1. a-Ta2O5-Al2O3-ZrO2 (molar ratio 84.8:5.7:9.5): r2SCAN+rVV10 (remark: a learned potential made the glass; this method failed its lab check; its conductivities tend to be low) Allen–Feldman thermal conductivity κ_AF at T = 100 K 0.357 W/m-K, Allen–Feldman thermal conductivity κ_AF at T = 150 K 0.483 W/m-K, Allen–Feldman thermal conductivity κ_AF at T = 200 K 0.574 W/m-K, Allen–Feldman thermal conductivity κ_AF at T = 250 K 0.643 W/m-K, Allen–Feldman thermal conductivity κ_AF at T = 400 K 0.761 W/m-K, Allen–Feldman thermal conductivity κ_AF at T = 500 K 0.801 W/m-K